DFT results

Na3GaI4 in I4/mmm, tetragonal / PBEsol / formation energy: -1.17 eV per atom
Fe4Co3 in I4/mmm, tetragonal / r2SCAN / formation energy: -0.21 eV per atom
SrCaRhGa in R3m, rhombohedral / PBEsol / formation energy: -0.46 eV per atom
Au3Cu2 in I4/mmm, tetragonal / MACE-MPA-0 (machine-learned potential) / formation energy: -0.04 eV per atom
Cu2TiSeTe2 in Cmc21, orthorhombic / r2SCAN / formation energy: -0.48 eV per atom
Hf2PdH2 in I4/mmm / HSE06 (remark: doubtful: it includes the strain energy of another functional's geometry) / formation energy: -0.58 eV per atom
ZrSnS3Se in Pmn21, orthorhombic / LDA (remark: doubtful: it includes the strain energy of another functional's geometry) / formation energy: -0.97 eV per atom
Hg2NI in P63/mmc, hexagonal / SOGGA / formation energy: 0.17 eV per atom
Y6PtZn5 in Cmmm / r2SCAN / formation energy: -0.57 eV per atom
BaSrInGaO5 in Cm / rMS-RPBEl (remark: doubtful: it includes the strain energy of another functional's geometry) / formation energy: -2.08 eV per atom
HfTiNiSi3 in Amm2, orthorhombic / MACE-MPA-0 (machine-learned potential) / formation energy: -0.55 eV per atom
V5Cr in Cmmm, orthorhombic / PET-OMat-S (machine-learned potential) / formation energy: -0.02 eV per atom